Relaxed structures from a DFT study of CH3CH2C adsorbed on Al-terminated D023-ZrAl3(110)

They can include metastable forms and reference structures, such as a clean host or a free molecule. Learned potentials proposed many of the starting structures, and made any amorphous part.

A slab (Al66C3H5Zr18), relaxed in rev-vdW-DF2 with the first 48 atoms held:
92
Lattice="12.1265 0 0 -0.2084 12.1247 0 0 0 25" pbc="T T F"
Al 6.063 0 6
Al 0.993 1.01 6
Al 8.05 2.021 6
Al 2.979 3.031 6
Al 10.036 4.042 6
Al 4.966 5.052 6
Al -0.104 6.062 6
Al 6.952 7.073 6
Al 1.882 8.083 6
Al 8.938 9.094 6
Al 3.869 10.104 6
Al 10.925 11.114 6
Al 3.529 0.505 7.417
Zr 10.662 1.439 7.417
Zr 5.437 2.602 7.417
Al 0.444 3.537 7.417
Al 7.502 4.546 7.417
Zr 2.508 5.481 7.417
Zr 9.41 6.644 7.417
Al 4.416 7.579 7.417
Al 11.474 8.588 7.417
Zr 6.481 9.523 7.417
Zr 1.256 10.685 7.417
Al 8.389 11.62 7.417
Al 6.063 0 8.834
Al 0.993 1.01 8.834
Al 8.05 2.021 8.834
Al 2.979 3.031 8.834
Al 10.036 4.042 8.834
Al 4.966 5.052 8.834
Al -0.104 6.062 8.834
Al 6.952 7.073 8.834
Al 1.882 8.083 8.834
Al 8.938 9.094 8.834
Al 3.869 10.104 8.834
Al 10.925 11.114 8.834
Zr 3.451 0.581 10.25
Al 10.584 1.516 10.25
Al 5.515 2.525 10.25
Zr 0.522 3.46 10.25
Zr 7.423 4.623 10.25
Al 2.43 5.558 10.25
Al 9.488 6.567 10.25
Zr 4.495 7.502 10.25
Zr 11.396 8.665 10.25
Al 6.403 9.599 10.25
Al 1.334 10.608 10.25
Zr 8.467 11.543 10.25
Al 6.062 0.002 11.646
Al 8.047 2.022 11.646
Al 10.044 4.049 11.579
Al -0.096 6.065 11.582
Al 1.879 8.075 11.582
Al 3.861 10.096 11.579
Al 1.01 1.024 11.721
Al 2.973 3.012 11.718
Al 4.985 5.059 11.718
Al 6.939 7.056 11.72
Al 8.95 9.113 11.715
Al 10.905 11.102 11.715
Zr 10.656 1.451 13.044
Zr 9.433 6.655 13.039
Zr 6.469 9.528 13.044
Zr 1.244 10.662 13.039
Zr 2.514 5.476 13.052
Zr 5.492 2.548 13.152
Al 3.446 0.529 13.36
Al 0.518 3.468 13.403
Al 7.475 4.629 13.359
Al 4.487 7.505 13.403
Al 11.409 8.652 13.422
Al 8.449 11.561 13.353
Al 10.059 4.081 14.231
Al -0.092 6.062 14.236
Al 1.882 8.071 14.236
Al 3.829 10.081 14.231
Al 8.201 2.044 14.379
Al 5.834 11.972 14.378
Al 0.996 1.008 14.53
Al 2.966 2.986 14.533
Al 5.011 5.066 14.533
Al 6.954 7.07 14.53
Al 8.941 9.122 14.545
Al 10.897 11.111 14.545
C 6.415 1.64 15.097
C 6.059 1.986 16.537
H 4.974 1.819 16.703
H 6.207 3.074 16.707
H 6.682 0.124 17.49
H 7.928 1.39 17.494
C 6.846 1.208 17.598
H 6.545 1.501 18.616

A slab (Al66C3H5Zr18), relaxed in rev-vdW-DF2 with the first 48 atoms held:
92
Lattice="12.1265 0 0 -0.2084 12.1247 0 0 0 25" pbc="T T F"
Al 6.063 0 6
Al 0.993 1.01 6
Al 8.05 2.021 6
Al 2.979 3.031 6
Al 10.036 4.042 6
Al 4.966 5.052 6
Al -0.104 6.062 6
Al 6.952 7.073 6
Al 1.882 8.083 6
Al 8.938 9.094 6
Al 3.869 10.104 6
Al 10.925 11.114 6
Al 3.529 0.505 7.417
Zr 10.662 1.439 7.417
Zr 5.437 2.602 7.417
Al 0.444 3.537 7.417
Al 7.502 4.546 7.417
Zr 2.508 5.481 7.417
Zr 9.41 6.644 7.417
Al 4.416 7.579 7.417
Al 11.474 8.588 7.417
Zr 6.481 9.523 7.417
Zr 1.256 10.685 7.417
Al 8.389 11.62 7.417
Al 6.063 0 8.834
Al 0.993 1.01 8.834
Al 8.05 2.021 8.834
Al 2.979 3.031 8.834
Al 10.036 4.042 8.834
Al 4.966 5.052 8.834
Al -0.104 6.062 8.834
Al 6.952 7.073 8.834
Al 1.882 8.083 8.834
Al 8.938 9.094 8.834
Al 3.869 10.104 8.834
Al 10.925 11.114 8.834
Zr 3.451 0.581 10.25
Al 10.584 1.516 10.25
Al 5.515 2.525 10.25
Zr 0.522 3.46 10.25
Zr 7.423 4.623 10.25
Al 2.43 5.558 10.25
Al 9.488 6.567 10.25
Zr 4.495 7.502 10.25
Zr 11.396 8.665 10.25
Al 6.403 9.599 10.25
Al 1.334 10.608 10.25
Zr 8.467 11.543 10.25
Al 8.048 2.02 11.581
Al 10.026 4.064 11.595
Al 12 6.072 11.595
Al 1.884 8.084 11.581
Al 3.893 10.1 11.596
Al 5.86 12.1 11.596
Al 1.008 1.029 11.711
Al 2.961 3.017 11.711
Al 4.965 5.051 11.723
Al 6.932 7.051 11.735
Al 8.96 9.114 11.735
Al 10.926 11.115 11.723
Zr 10.655 1.489 13.034
Zr 5.436 2.549 13.03
Zr 2.459 5.487 13.034
Zr 1.309 10.688 13.03
Zr 9.337 6.715 13.212
Zr 6.526 9.478 13.16
Al 7.419 4.545 13.323
Al 4.404 7.52 13.323
Al 11.473 8.67 13.323
Al 8.448 11.634 13.323
Al 3.48 0.553 13.419
Al 0.482 3.5 13.419
Al 8.044 2.025 14.255
Al 10.009 4.066 14.258
Al 11.998 6.089 14.258
Al 1.878 8.088 14.255
Al 3.886 10.094 14.257
Al 5.865 12.107 14.257
Al 1.011 1.036 14.528
Al 2.955 3.013 14.528
Al 4.891 4.974 14.525
Al 6.702 6.852 14.504
Al 9.156 9.348 14.504
Al 11.002 11.191 14.525
C 8.209 7.824 15.19
C 8.344 7.687 16.726
H 8.125 6.647 17.036
H 9.395 7.863 17.029
H 6.379 8.46 17.266
H 7.66 9.687 17.27
C 7.438 8.636 17.517
H 7.566 8.5 18.602

A slab (Al66C3H5Zr18), relaxed in rev-vdW-DF2 with the first 48 atoms held:
92
Lattice="12.1265 0 0 -0.2084 12.1247 0 0 0 25" pbc="T T F"
Al 6.063 0 6
Al 0.993 1.01 6
Al 8.05 2.021 6
Al 2.979 3.031 6
Al 10.036 4.042 6
Al 4.966 5.052 6
Al -0.104 6.062 6
Al 6.952 7.073 6
Al 1.882 8.083 6
Al 8.938 9.094 6
Al 3.869 10.104 6
Al 10.925 11.114 6
Al 3.529 0.505 7.417
Zr 10.662 1.439 7.417
Zr 5.437 2.602 7.417
Al 0.444 3.537 7.417
Al 7.502 4.546 7.417
Zr 2.508 5.481 7.417
Zr 9.41 6.644 7.417
Al 4.416 7.579 7.417
Al 11.474 8.588 7.417
Zr 6.481 9.523 7.417
Zr 1.256 10.685 7.417
Al 8.389 11.62 7.417
Al 6.063 0 8.834
Al 0.993 1.01 8.834
Al 8.05 2.021 8.834
Al 2.979 3.031 8.834
Al 10.036 4.042 8.834
Al 4.966 5.052 8.834
Al -0.104 6.062 8.834
Al 6.952 7.073 8.834
Al 1.882 8.083 8.834
Al 8.938 9.094 8.834
Al 3.869 10.104 8.834
Al 10.925 11.114 8.834
Zr 3.451 0.581 10.25
Al 10.584 1.516 10.25
Al 5.515 2.525 10.25
Zr 0.522 3.46 10.25
Zr 7.423 4.623 10.25
Al 2.43 5.558 10.25
Al 9.488 6.567 10.25
Zr 4.495 7.502 10.25
Zr 11.396 8.665 10.25
Al 6.403 9.599 10.25
Al 1.334 10.608 10.25
Zr 8.467 11.543 10.25
Al 6.06 0.003 11.629
Al 10.043 4.048 11.578
Al -0.096 6.065 11.582
Al 1.88 8.075 11.582
Al 3.861 10.096 11.579
Al 1.01 1.024 11.722
Al 8.047 2.026 11.655
Al 2.978 3.008 11.724
Al 4.984 5.053 11.713
Al 6.939 7.054 11.72
Al 8.95 9.112 11.714
Al 10.904 11.102 11.716
Zr 10.658 1.451 13.047
Zr 9.434 6.653 13.038
Zr 6.47 9.525 13.044
Zr 1.244 10.661 13.038
Zr 2.514 5.475 13.054
Zr 5.497 2.542 13.171
Al 7.48 4.621 13.339
Al 3.44 0.53 13.364
Al 0.522 3.465 13.407
Al 4.485 7.507 13.401
Al 11.408 8.651 13.421
Al 8.449 11.561 13.37
Al 10.066 4.081 14.227
Al -0.09 6.062 14.236
Al 1.88 8.07 14.235
Al 3.828 10.08 14.229
Al 5.816 11.976 14.332
Al 8.206 2.055 14.389
Al 0.996 1.006 14.534
Al 2.969 2.988 14.541
Al 5.009 5.067 14.52
Al 6.953 7.062 14.53
Al 8.943 9.114 14.544
Al 10.898 11.111 14.546
C 6.433 1.625 15.114
C 6.09 1.786 16.596
H 4.991 1.715 16.729
H 6.152 3.968 16.72
H 6.516 0.951 17.187
C 6.578 3.088 17.235
H 7.676 3.171 17.171
H 6.291 3.145 18.296

A slab (Al66C3H5Zr18), relaxed in rev-vdW-DF2 with the first 48 atoms held:
92
Lattice="12.1265 0 0 -0.2084 12.1247 0 0 0 25" pbc="T T F"
Al 6.063 0 6
Al 0.993 1.01 6
Al 8.05 2.021 6
Al 2.979 3.031 6
Al 10.036 4.042 6
Al 4.966 5.052 6
Al -0.104 6.062 6
Al 6.952 7.073 6
Al 1.882 8.083 6
Al 8.938 9.094 6
Al 3.869 10.104 6
Al 10.925 11.114 6
Al 3.529 0.505 7.417
Zr 10.662 1.439 7.417
Zr 5.437 2.602 7.417
Al 0.444 3.537 7.417
Al 7.502 4.546 7.417
Zr 2.508 5.481 7.417
Zr 9.41 6.644 7.417
Al 4.416 7.579 7.417
Al 11.474 8.588 7.417
Zr 6.481 9.523 7.417
Zr 1.256 10.685 7.417
Al 8.389 11.62 7.417
Al 6.063 0 8.834
Al 0.993 1.01 8.834
Al 8.05 2.021 8.834
Al 2.979 3.031 8.834
Al 10.036 4.042 8.834
Al 4.966 5.052 8.834
Al -0.104 6.062 8.834
Al 6.952 7.073 8.834
Al 1.882 8.083 8.834
Al 8.938 9.094 8.834
Al 3.869 10.104 8.834
Al 10.925 11.114 8.834
Zr 3.451 0.581 10.25
Al 10.584 1.516 10.25
Al 5.515 2.525 10.25
Zr 0.522 3.46 10.25
Zr 7.423 4.623 10.25
Al 2.43 5.558 10.25
Al 9.488 6.567 10.25
Zr 4.495 7.502 10.25
Zr 11.396 8.665 10.25
Al 6.403 9.599 10.25
Al 1.334 10.608 10.25
Zr 8.467 11.543 10.25
Al 6.065 0.001 11.581
Al 8.075 2.016 11.596
Al 10.041 4.017 11.596
Al -0.105 6.061 11.581
Al 1.872 8.106 11.595
Al 3.846 10.114 11.595
Al 1.014 1.031 11.735
Al 2.98 3.032 11.723
Al 4.98 5.07 11.711
Al 6.934 7.058 11.711
Al 8.938 9.093 11.723
Al 10.905 11.093 11.736
Zr 5.49 2.605 13.03
Zr 2.502 5.53 13.034
Zr 9.408 6.591 13.03
Zr 6.432 9.529 13.034
Zr 10.707 1.395 13.16
Zr 1.184 10.756 13.212
Al 3.528 0.587 13.323
Al 0.502 3.551 13.323
Al 11.392 8.587 13.323
Al 8.377 11.561 13.323
Al 7.453 4.594 13.419
Al 4.454 7.542 13.419
Al 6.059 0.005 14.255
Al 8.068 2.011 14.257
Al 10.046 4.024 14.257
Al 12.017 6.067 14.255
Al 1.855 8.107 14.258
Al 3.844 10.131 14.258
Al 1.21 1.264 14.504
Al 3.057 3.108 14.525
Al 4.984 5.077 14.528
Al 6.927 7.055 14.528
Al 8.864 9.015 14.525
Al 10.675 10.893 14.505
C 0.056 11.865 15.192
C 0.197 11.731 16.727
H 0.014 10.682 17.033
H 1.24 11.943 17.032
H 10.539 0.307 17.274
H 11.775 1.579 17.269
C 11.593 0.521 17.519
H 11.729 0.392 18.604

A slab (Al66C3H5Zr18), relaxed in rev-vdW-DF2 with the first 48 atoms held:
92
Lattice="12.1265 0 0 -0.2084 12.1247 0 0 0 25" pbc="T T F"
Al 6.063 0 6
Al 0.993 1.01 6
Al 8.05 2.021 6
Al 2.979 3.031 6
Al 10.036 4.042 6
Al 4.966 5.052 6
Al -0.104 6.062 6
Al 6.952 7.073 6
Al 1.882 8.083 6
Al 8.938 9.094 6
Al 3.869 10.104 6
Al 10.925 11.114 6
Al 3.529 0.505 7.417
Zr 10.662 1.439 7.417
Zr 5.437 2.602 7.417
Al 0.444 3.537 7.417
Al 7.502 4.546 7.417
Zr 2.508 5.481 7.417
Zr 9.41 6.644 7.417
Al 4.416 7.579 7.417
Al 11.474 8.588 7.417
Zr 6.481 9.523 7.417
Zr 1.256 10.685 7.417
Al 8.389 11.62 7.417
Al 6.063 0 8.834
Al 0.993 1.01 8.834
Al 8.05 2.021 8.834
Al 2.979 3.031 8.834
Al 10.036 4.042 8.834
Al 4.966 5.052 8.834
Al -0.104 6.062 8.834
Al 6.952 7.073 8.834
Al 1.882 8.083 8.834
Al 8.938 9.094 8.834
Al 3.869 10.104 8.834
Al 10.925 11.114 8.834
Zr 3.451 0.581 10.25
Al 10.584 1.516 10.25
Al 5.515 2.525 10.25
Zr 0.522 3.46 10.25
Zr 7.423 4.623 10.25
Al 2.43 5.558 10.25
Al 9.488 6.567 10.25
Zr 4.495 7.502 10.25
Zr 11.396 8.665 10.25
Al 6.403 9.599 10.25
Al 1.334 10.608 10.25
Zr 8.467 11.543 10.25
Al 6.064 0.001 11.581
Al 8.075 2.016 11.596
Al 10.041 4.017 11.596
Al -0.105 6.061 11.581
Al 1.872 8.106 11.596
Al 3.845 10.114 11.596
Al 1.014 1.031 11.734
Al 2.98 3.033 11.723
Al 4.98 5.07 11.711
Al 6.934 7.058 11.711
Al 8.937 9.093 11.723
Al 10.905 11.093 11.734
Zr 5.49 2.605 13.03
Zr 2.502 5.531 13.033
Zr 9.408 6.591 13.03
Zr 6.431 9.529 13.033
Zr 10.709 1.393 13.162
Zr 1.183 10.758 13.214
Al 3.528 0.587 13.323
Al 0.502 3.552 13.322
Al 11.392 8.587 13.323
Al 8.375 11.562 13.322
Al 7.453 4.594 13.419
Al 4.454 7.542 13.419
Al 6.059 0.005 14.255
Al 8.068 2.011 14.257
Al 10.046 4.023 14.257
Al 12.017 6.067 14.255
Al 1.855 8.108 14.258
Al 3.843 10.131 14.258
Al 1.212 1.267 14.502
Al 3.057 3.109 14.525
Al 4.984 5.077 14.528
Al 6.927 7.055 14.528
Al 8.862 9.014 14.525
Al 10.672 10.891 14.502
C 0.041 11.879 15.189
C 0.165 11.757 16.727
H -0.027 10.713 17.042
H 1.206 11.966 17.042
H 10.506 0.35 17.243
H 11.749 1.614 17.244
C 11.557 0.56 17.5
H 11.679 0.439 18.587
